DFT results

[r2SCAN+rVV10] Si(110) covered with hydrogen except at the reacting site, band of the umbrella of CH3 bonded to Si (one mode per cell) at the reacting site before the step SiH2CH3* → SiH* + CH4(g) (at two bonded surface atoms (Si-SiH2CH3 and Si-H)), supercell cross-section 1.3 nm²: harmonic wavenumber = 1261 cm-1, harmonic wavenumber with D in place of H = 987 cm-1